Simulation summary

We ran r2SCAN+D3(BJ) on NbS2IBr (P-1) and found that its ΔHf is -1.06 eV atom⁻¹.